Simulation summary

Calculations on SnHfO₂S in P4/mmm (pressure: 4 GPa) with PET-OMat-S (machine-learned potential) yield a volume of 16.9 A^3/atom.